Calculated properties

CdI2-type SiS₂
functional: r2SCAN+D4
energy relative to the P6322 phase: -214.2 meV per atom